First-principles data

With HSE06 hybrid DFT, we obtain for a Ru dopant on a Ga site in monoclinic GaAl7N8 in Cm (chemically ordered alloy) a minimum Ru–N interatomic distance in charge state +2 of 1.87 angstrom, a Ru off-site displacement, q = +2 of 0.12 angstrom, a minimum Ru–N interatomic distance in charge state +1 of 1.93 angstrom, a Ru off-site displacement, q = +1 of 0.14 angstrom, a minimum Ru–N interatomic distance in charge state 0 of 2.01 angstrom and a Ru off-site displacement, q = 0 of 0.21 angstrom.
With HSE06 hybrid DFT, we obtain for a Ru dopant on a B site in hexagonal BN a minimum Ru–N interatomic distance in charge state -2 of 1.98 angstrom, a Ru off-site displacement, q = -2 of 1.07 angstrom, a minimum Ru–N interatomic distance in charge state -3 of 2.00 angstrom and a Ru off-site displacement, q = -3 of 0.99 angstrom.